Ge on Ga's site next to Mn on Ga's site in wurtzite GaN [P63mc] (charge 0, spin 5/2, about C1 symmetry, nucleus: Ga with 4 N at 1.89 to 2.01 Å, 3.18 Å from the atom with the most spin) was studied in DD-PBE0 on HSE06 geometries (remark: the isotropic part lacks core polarization), where its A_iso(⁶⁹Ga) equals 10.4 MHz and its axial hyperfine coupling constant b of ⁶⁹Ga (with A∥ = a + 2b) equals 0.57 MHz.